- hexagonal gallium monosulfide: r²SCAN slope of the VB edge energy vs. temperature at T = 300 K in a fixed cell 0.11 meV/K, zero-point shift ΔE$_{VBM}$ without lattice expansion 39 meV, phonon-induced shift of the valence band top at T = 300 K in a fixed cell 59 meV
- Ba2SrB2S6 in C2/m: r2SCAN+rVV10 and r2SCAN ν of the strongest IR band 840 cm-1, maximum IR mode intensity 2112 km/mol, sum of infrared (IR) band intensities 5562 km/mol, frequency of the highest polar LO mode 888 cm-1
- SrGa$_{2}$(P$_{2}$O$_{7}$)$_{2}$ in P$\bar{1}$: r²SCAN mean on-site interatomic force constant (IFC) for Sr 93 N/m, mean on-site interatomic force constant (IFC) for Ga 291 N/m, mean on-site interatomic force constant (IFC) for P 1034 N/m, mean on-site interatomic force constant (IFC) for O 379 N/m
- ScIr3B4 in P63/m: r2SCAN + SOC (remark: The undoped crystal's own electrons and holes change the coefficient by 10 μV/K or more up to 10²¹ per cm³ at 300 K, up to 10²¹ at 600 K and up to 10²¹ at 900 K, and the second set's often at heavier doping and lower temperature too. Those values hang on the overlap, and on giving electrons and holes the same relaxation time. r2SCAN can close a real gap. HSE06 gives these bands no gap) intrinsic electrical conductivity in the a direction divided by the relaxation time at 300 K 36 ×10¹⁸ per Ω m s, intrinsic electrical conductivity in the a direction divided by the relaxation time at 600 K 39 ×10¹⁸ per Ω m s, intrinsic electrical conductivity in the a direction divided by the relaxation time at 900 K 41 ×10¹⁸ per Ω m s, intrinsic electrical conductivity in the c direction divided by the relaxation time at 300 K 74 ×10¹⁸ per Ω m s, intrinsic electrical conductivity in the c direction divided by the relaxation time at 600 K 77 ×10¹⁸ per Ω m s, intrinsic electrical conductivity in the c direction divided by the relaxation time at 900 K 84 ×10¹⁸ per Ω m s
- BiFe2ScO6 in R3: HSE optical dielectric constant 5.82, refr. index 2.41, double refraction 0.099, sub-bandgap reflectance 0.171, electronic polarisability 17.2 Å³ per formula unit
- germanium(II) selenide (GeSe) in R$\bar{3}$m, mobile holes (h⁺): HSE06 + SOC S at carrier concentration 1e+18 cm⁻³ and T = 900 K -89 μV K⁻¹, S at carrier concentration 1e+19 cm⁻³ and T = 900 K -56 μV K⁻¹, S at carrier concentration 1e+20 cm⁻³ and T = 900 K 122 μV K⁻¹
- Rb$_{2}$TiP$_{2}$ in Ibam, at 600 kelvin: r2SCAN+rVV10 cubic anharmonicity of the forces at classical thermal amplitudes as a percentage of the harmonic term 29, four-phonon scattering as a percentage of all scattering of heat-carrying phonons 21, coherence contribution to lattice thermal conductivity in percent 17
- RhAsS in Pca2$_{1}$: r²SCAN peak electromechanical coupling k² of the shear thickness mode 0.2 %, maximum clamped-film piezoelectric constant e$_{31}$,f 0.22 C/m², max. energy harvesting FoM 0.26 GPa
- Sr$_{3}$Zn$_{2}$P$_{4}$ in C2/m: r²SCAN Sr-projected mean phonon frequency 116 cm-1, Zn-projected mean phonon frequency 135 cm-1, P-projected mean phonon frequency 232 cm-1
- Mo2TeSeS2 in P3m1: r2SCAN+rVV10 mean on-site interatomic force constant (IFC) for Mo 339 N/m, mean on-site interatomic force constant (IFC) for Te 186 N/m, mean on-site interatomic force constant (IFC) for Se 192 N/m, mean on-site interatomic force constant (IFC) for S 188 N/m
- magnesium ditantalate (MgTa$_{2}$O$_{6}$) in Pbcn, at 300 kelvin: r²SCAN cubic anharmonicity of the forces at classical thermal amplitudes as a percentage of the harmonic term 14, four-phonon scattering as a percentage of all scattering of heat-carrying phonons 3, coherence contribution to lattice thermal conductivity in percent 7
- Ba3Fe3TaSi2O14 in P321: r2SCAN+U and HSE06 maximum longitudinal piezoelectric coefficient e$_{33}$* 0.44 C/m², largest longitudinal piezoelectric charge coefficient 6.8 pC/N, maximum shear piezoelectric response d$_{shear}$ 13.6 pC/N, magnitude of the hydrostatic piezoelectric coefficient d$_{h}$ 0.0 pC/N, maximum g$_{33}$ over all directions 61.2 mV m/N, highest electromechanical coupling constant K² (thickness mode) 1.4 %